Simulation summary

crystal	symmetry	case	functional	remark	²⁷Al quadrupolar coupling constant [MHz]	quadrupole asymmetry parameter	spin-up minus spin-down electron count in the atom's Voronoi cell [electrons]	spin-up minus spin-down s occupation in the atom's PAW sphere [electrons]	p-orbital spin population in the atom's PAW sphere [electrons]	d-orbital spin population in the atom's PAW sphere [electrons]
2H-AlN	-	substitutional scandium on the aluminum site next to substitutional silicon on the aluminum site, charge 0, spin 1/2, about C1 symmetry, nucleus: Al with 4 N at 1.86 to 1.91 Å, 5.29 Å from the atom with the most spin	HSE	-	2.30	0.51	0.011	0.003	0.003	0.001
θ-Al2O3	C2/m	substitutional nitrogen on the oxygen site next to substitutional nitrogen on the oxygen site, charge -1, spin 1/2, on the O site with 3 Al at a mean 1.79 Å and the O site with 3 Al at a mean 1.79 Å, about C2h symmetry, nucleus: Al with 1 N at 1.85 Å and 5 O at 1.90 to 2.05 Å, 1.85 Å from the atom with the most spin, mean of 2 alike	HSE	this charge is never the stable one	-11.4	0.38	0.001	-0.002	-0.001	0.001